Calculated properties

With DFT-r2SCAN, we obtain for a hole trapped by its own lattice distortion in LiGeBO4 in I-4, tetragonal an EST of 1.03 eV, an Et − Ev of 2.49 eV and a structural distortion energy ΔE_dist of 1.46 eV.
With DFT-r2SCAN, we obtain for an excess electron self-trapped as a small polaron in Ag2MgSiS4 in I-4, tetragonal (remark: no self-trapped carrier was found) an EST of 0.00 eV.
With DFT-r2SCAN, we obtain for an excess electron self-trapped as a small polaron in CrVO4-type InPO4 (remark: no self-trapped carrier was found) an EST of 0.00 eV.
With DFT-r2SCAN, we obtain for a self-trapped hole in Ag2CdSiSe2S2 in C2 (remark: no self-trapped carrier was found) an EST of 0.00 eV.
With DFT-r2SCAN, we obtain for a hole trapped by its own lattice distortion in orthorhombic Y2TiO5 in Pnma, orthorhombic an EST of 0.65 eV, an Et − Ev of 1.84 eV, a structural distortion energy ΔE_dist of 1.19 eV and an activation energy for hopping of 0.05 eV.
Calculations on a hole trapped by its own lattice distortion in brannerite-type ZnV2O6 in C2/m, monoclinic with DFT-r2SCAN yield an EST of 0.04 eV, an Et − Ev of 0.58 eV and a structural distortion energy ΔE_dist of 0.54 eV.
With r2SCAN+rVV10, we obtain for an excess electron self-trapped as a small polaron in CdI2-type HfSe2 (remark: no self-trapped carrier was found) an EST of 0.00 eV.
With r2SCAN+rVV10, we obtain for an excess electron self-trapped as a small polaron in ordered Hg0.5Cd0.5S in Pmn21, orthorhombic (remark: no self-trapped carrier was found) an EST of 0.00 eV.
With r2SCAN+rVV10, we obtain for a hole trapped by its own lattice distortion in CsCdAsSe3 in P21/c, monoclinic an EST of 0.10 eV.
With DFT-r2SCAN, we obtain for a hole trapped by its own lattice distortion in ordered Cd0.5Zn0.5O in Pna21, orthorhombic (remark: no self-trapped carrier was found) an EST of 0.00 eV.
Calculations on an excess electron self-trapped as a small polaron in ordered W0.5Mo0.5SeS in P-6m2, hexagonal with r2SCAN+rVV10 (remark: no self-trapped carrier was found) yield an EST of 0.00 eV.
With DFT-r2SCAN, we obtain for a self-trapped electron in Ca2LaNbO6 in R3 an EST of 0.79 eV, a depth of the level below the bottom of the conduction band of 1.81 eV and a structural distortion energy ΔE_dist of 1.02 eV.